[DFT-r2SCAN] Sn at the Mo/TiN coincidence phase boundary, (110) plane of Mo against the N-terminated (111) plane of TiN, most stable site, one solute atom per 0.98 nm², matched at 14:13 surface cells, rotated by 0.8°, TiN strained by 0.2% and -2.7% (remark: an idealized interface, with no sites tried inside the TiN): solute-to-nearest-Mo distance for the Sn solute = 2.74 Å, solute-to-nearest-N distance for the Sn solute = 3.76 Å, Bader charge of the tin solute = -0.25 e, site volume of the Sn solute from Voronoi tessellation = 17.2 Å^3